crystal & space group & system & functional & surface energy σ [J m-2] \\
\hline
MoSi2N4 & R3m & (11-20) surface & r2SCAN+rVV10 & 3.53 \\
Sc2O3 & Pbcn & (001) surface & r2SCAN & 1.56 \\